Computed values

AgInS2 [R-3m]
functional: r2SCAN+rVV10
frequency of the lowest-lying optical mode: 69 cm-1
max. Gamma-point phonon frequency (incl. LO/TO splitting): 284 cm-1

BiTe2Se [Cmcm, orthorhombic]
functional: r2SCAN+rVV10
volume per atom: 29 A^3/atom